Calculated properties

| Compound | Method | Shortest Ag-C distance to the leaving ligand in the reactant [Å] | Longest Ag-C distance to the leaving ligand in the reactant [Å] | Total Wiberg-Mayer bond order to the leaving ligand | Relaxed force constant of the bond that breaks [N/m] | Bader charge on the leaving ligand in the reactant [e] | Electronic dissociation energy to unrelaxed fragments [kJ/mol] |
|---|---|---|---|---|---|---|---|
| gas-phase reaction Ag(iPrCp) → Ag + iPrCp | PBE0-D3(BJ) | 2.156 | 3.508 | 0.90 | 126 | -0.34 | 164 |